First-principles data

HSE predicts that Re6OsIr (space group P-3m1) has a calculated electronic band gap of 0.0 eV.
DD-r2SCANH with spin-orbit coupling gives HfZr<sub>3</sub>O<sub>8</sub> (space group P1) a calculated electronic band gap of 6.2 eV.
HSE predicts that LuTh2Si6C2N9 (space group P4bm) has a calculated electronic band gap of 3.2 eV.
r2SCAN+rVV10 gives MnAlSi (space group F222) a calculated electronic band gap of 0.5 eV.